Formula  Symmetry  Method  Cell volume per atom [Å³ per atom]
rhombohedral SnSiO3  R-3, No. 148  r²SCAN+rVV10  13.3
tetragonal Cs5RbAu2O  I4mm, No. 107  DFT-r2SCAN  42.8
hexagonal CaLaAu  P-62m, No. 189  DFT-r2SCAN  29.4
La2IrPtIn4  Amm2  DFT-r2SCAN  23.6
CeReH9  P63/mmc  DFT-r2SCAN  8.5
Eu(OH)2Br  P21/m  r²SCAN+rVV10  12.9
cubic Cs3BiO3  P213, No. 198  r²SCAN+rVV10  27.1
orthorhombic LaIr2B2  Fddd, No. 70  DFT-r2SCAN  15.3
Ti2PdZn8  C2/m  DFT-r2SCAN  14.5
rhombohedral Li4Ga  R-3m, No. 166  DFT-r2SCAN  16.5
SmFe2Ge2  I4/mmm  DFT-r2SCAN  17.2
ScMgZrIn  Pmmm  DFT-r2SCAN  22.2
hexagonal Rb3Al2H9  P63/mmc, No. 194  DFT-r2SCAN  15.8
monoclinic Cd3In2F8  C2/m, No. 12  r²SCAN+rVV10  18.9
monoclinic Na2UPu2Se6  C2/m, No. 12  r²SCAN+rVV10  28.2
TiSb3(PO4)6  R3  r²SCAN+U  13.5